(101)-oriented alpha-cristobalite SiO$_{2}$ with 4.9 Q3 Si-OH surface sites per nm², band of the O-H stretch of weakly hydrogen-bonded OH bonded to Si (one mode per cell) at the reacting site after the step O-SiMe3* + AlMe2(OiPr) → O-AlMe(OiPr)* + SiMe4 (earlier: SiMe3(NMe2) binds at O-H and loses NMe2 as HNMe2), 1.6 nm² surface cell by rev-vdW-DF2 (remark: not checked against measurements; the product may have lower forms) -> surface-normal component of the infrared intensity per cell 18 km/mol